α-cristobalite SiO2(101) with 4.9 single silanols per nm², band of the O-H stretch of weakly hydrogen-bonded OH bonded to Si (the higher in wavenumber of 2 such; 2 modes per cell) at the reacting site before the step Ge-O-H* + HfCl4 → Ge-O-HfCl3* + HCl (earlier: GeCl4 binds at O-H and loses Cl as HCl, then H2O replaces the grafted group's Cl with OH, releasing HCl (three times)), 1.6 nm² cell | r2SCAN+rVV10 (remark: such values missed their lab check in r2SCAN+rVV10; rough for a hydrogen-bonded group) | anharmonic wavenumber (Morse estimate) 3573 cm-1
HfI4 adsorbed on bare monoclinic HfO2(-111), coverage 0.76 per nm², intact | r2SCAN+rVV10 | deformation energy of the surface 2.77 eV | deformation energy of the adsorbate 2.66 eV | interaction energy of the deformed adsorbate and surface -9.32 eV | nonlocal dispersion term of the adsorption energy -0.91 eV | zero-point energy change on adsorption 0.02 eV | highest harmonic wavenumber of the adsorbate 205 cm-1